First-principles data

compound; system; method; remark; (+2/+1) charge transition level above the VBM of amorphous InGaZnO4 [eV]
oxygen vacancy with incorporated hydrogen near the interface of amorphous SiO2 on amorphous InGaZnO4, model 2; d_int = 1.7 Å (in a-SiO2, from interface #1); HISS; "one site in one model; a metastable level in HSE06; the passivant doesn't stay bonded at the defect; a nearby site is lower; a lower state of another sort isn't counted; includes a wider rearrangement of the stack; the same calculation in HSE06 missed its lab check"; 3.01